Computed values

Formula, System, Method, Remark, Zero-point correction to the forward barrier (with hydrogen) [eV], Zero-point correction to the forward barrier (with deuterium) [eV], Zero-point correction to the reverse barrier (with hydrogen) [eV], Zero-point correction to the reverse barrier (with deuterium) [eV], Zero-point correction to the reaction energy (with hydrogen) [eV], Zero-point correction to the reaction energy (with deuterium) [eV]
O vacancy in the vicinity of the a-In3GaZn2O8/a-Al2O3 interface, "2.2 Å into the amorphous Al2O3 from interface 1, total charge 0, reaction: the O vacancy + H2 → 2 H on its cations", r2SCAN, "one path at one site in one model; may include a change elsewhere in the stack; only H's modes are counted, with one too many at the saddle; not checked against measurements", -0.057, -0.041, -0.047, -0.033, -0.010, -0.007